Formula & Symmetry & System & Theory & CBM depth below vacuum [eV] \\
\hline
Sb₂OSSe & C2/m & 2D form, 2 layers & r2SCAN+D3(BJ)-ATM & 3.57 \\